Crystal, Case, Functional, Result
"OH-terminated α-cristobalite SiO2(101), 4.9 single SiOH/nm²", "reaction O-Hf(NEtMe)3* + MeNH2 → O-Hf(NHMe)(NEtMe)2* + HNEtMe (co-reactant's ligand exchange; following O-H* + Hf(NEtMe)4 → O-Hf(NEtMe)3* + HNEtMe; the grafted Hf is bonded to one O and one OH of the surface), 1.63 nm² supercell", r2SCAN+rVV10, d(H–N) at the TS (bond formed) 1.31 Å; d(Hf–N) at the TS (bond formed) 2.29 Å; d(N–H) at the TS (bond cleaved) 1.28 Å; d(Hf–N) at the TS (bond cleaved) 2.25 Å; lower bound on the imaginary vibrational wavenumber of the transition state 1165 cm^-1
β-Si3N4(0001) surface with 6.0 Cl atoms and 6.0 NH groups per nm², "reaction aniline → NHPh* + H* (by N-H scission, opening one of the surface's Si-N bonds), surface cell area 1.50 nm²", r2SCAN+rVV10, d_TS(H–N) of the bond formed in the reaction 1.55 Å; d_TS(N–Si) of the bond formed in the reaction 1.78 Å; d_TS(N–H) of the bond cleaved in the reaction 1.17 Å; d_TS(N–Si) of the bond cleaved in the reaction 3.04 Å; lower bound on the magnitude of the imaginary vibrational frequency at the transition state 812 cm^-1